## orthorhombic Au4 Br3 F1 (#35), neutral F vacancy defect (VF), 32 atoms per supercell
HSE06+D3(BJ) results
theoretical largest Eg near the Fermi energy: 1.458 eV
theoretical electronic gap between occupied and empty levels: 0.000 eV

## trigonal ordered SnPtS2.5Se1.5 (#156), substitutional Al on the Pt site (AlPt) (next to 6 S), 1 out of 6
r2SCAN+D3(BJ) results
theoretical largest Eg near the Fermi energy: 0.423 eV
theoretical electronic gap between occupied and empty levels: 0.000 eV

## La2Pt2Si3Ge (Amm2)
PET-OMat-S (machine-learned potential) results
E_f: -1.0 eV/atom

## M'-yttrium orthotantalate, substitutional Sb on the Ta site (SbTa), 1 out of 4
optB86b-vdW results
remark: doubtful: it includes the strain energy of another functional's geometry
energy of substitution: 5.4 eV

## Fe3Si (Fm-3m), Mo substituting for Fe (next to 8 Fe), 1 in 24
PBEsol results
average DOS within approximately ±0.4 eV of the Fermi level: 0.839 states/eV per atom
degree of spin polarisation around EF: 30.36 %
cell spin magnetic moment: 30.97 μB
largest local spin magnetic moment μ_spin: 2.538 μB

## trigonal Rh1 Ru2(10-10) surface (#164), 9.3 Å thick film
PBEsol results
WF: 5.0 eV

## Mg4PdBi (C2/c), neutral Bi-on-Mg antisite (4-fold site), 24-atom cell
HSE06 results
average DOS within approximately ±0.4 eV of the Fermi level: 0.282 states/eV per atom

## monoclinic ordered Mg0.125Cd0.875Se0.75Te0.25 (#5), neutral Cd on the Te site (CdTe), vs. pure elements, 32 atoms/cell
HSE06 results
remark: doubtful: it includes the strain energy of another functional's geometry
E_f: 3.2 eV

## Ca4Sn2N, (001) film, about 7 Å thick (on the ordered crystal's own axes), with Mg for the outermost Ca
PBEsol results
WF: 4.0 eV

## Ru2Ir3Zn (P4/mmm), (101) surface, 13.1 Å film
vdW-DF results
average DOS within approximately ±0.2 eV of the Fermi level: 0.948 states/eV per atom

## orthorhombic Ga1 H2 K1(001) surface (#63), 9.0 Å thick film
PBEsol results
valence band maximum below the vacuum level: 3.0 eV

## tetragonal C3 Hf1 N3 Ti5 (#99), neutral Hf vacancy defect (VHf), 48 atoms per supercell
PBEsol results
average DOS within approximately ±0.4 eV of the Fermi level: 0.286 states/eV per atom

## cubic barium silicide (#212), substitutional Cr on the Si site (CrSi), 1 out of 16
HSE06 results
theoretical electronic gap between occupied and empty levels: 0.000 eV
largest local spin magnetic moment μ_spin: 3.916 μB

## tetragonal Mn1 Ni2 W1(100) surface (#139), 7.1 Å thick film
HSE06 results
remark: doubtful: it includes the strain energy of another functional's geometry
surface energy γ: 2.1 J/m2

## Mg4IrZn (I4/m), Au substituting for Ir, 1 in 10
r2SCAN results
lattice parameter along the a axis: 6.484 Å
c-axis length: 10.98 Å
doped-site bond distance d_avg, averaged over the 10 nearest neighbours: 2.768 Å
lattice volume change on a per-atom basis: 0.576 %

## Y3Ni2AuIn3 (P-62m)
HSE06 results
theoretical band-gap energy: 0.0 eV